DFT results

| Formula | Symmetry | Theory | Result |
|---|---|---|---|
| cubic Sr2NiCmO6 | Fm-3m, No. 225 | r2SCAN+U | nearest neighbours (Ni–O) 1.96 Å; nearest neighbours (Cm–O) 2.08 Å; nearest neighbours (Sr–O) 2.85 Å |
| Mg2IrAg | P4/mmm | r²SCAN | nearest neighbours (Mg–Ir) 2.67 Å; nearest neighbours (Mg–Ag) 2.87 Å |
| monoclinic CaHg3Cl8 | Cm, No. 8 | r2SCAN+rVV10 | nearest neighbours (Hg–Cl) 2.40 Å; nearest neighbours (Ca–Cl) 2.64 Å |
| monoclinic CsTlSiTe3 | C2/m, No. 12 | r2SCAN+rVV10 | nearest neighbours (Si–Te) 2.46 Å; nearest neighbours (Tl–Te) 3.19 Å; nearest neighbours (Cs–Te) 3.73 Å |